At the HSE06 + one-dimensional multiphonon theory level, interstitial Ru in 4H-SiC (space group P63mc) (net spin 1 μB at charge +1 and 0 μB at charge 0, in a metastable form at charge +1) (remark: one charge is never the lowest (negative U); from an extrapolated curve; other routes probably dominate; depends on where the coupling is taken; such values missed their lab check badly, and real capture can be far faster) shows a direct nonradiative multiphonon hole capture cross section at T = 300 K, initial charge state 0 of 1.6e-20 cm², a direct nonradiative multiphonon hole capture cross section at T = 150 K, initial charge state 0 of 1.4e-20 cm², a direct nonradiative multiphonon hole capture cross section at T = 450 K, initial charge state 0 of 3e-20 cm², a direct multiphonon hole capture coefficient at 300 K for the defect in charge state 0 of 1.5e-13 cm³/s and an E$_{a}$ of the hole-capture cross-section σ$_{p}$(T) around 300 K (initial charge state q = 0) of 0.02 eV.